Calculated properties

- Ni2Pt in I41/amd: r2SCAN average partial charge on nickel by Bader partitioning 0.28 e, average partial charge on platinum by Bader partitioning -0.57 e
- ordered Ba0.5Sr2.5Ga2 in C2/m: r2SCAN average partial charge on barium by Bader partitioning 1.00 e, average partial charge on strontium by Bader partitioning 1.20 e, average partial charge on gallium by Bader partitioning -1.75 e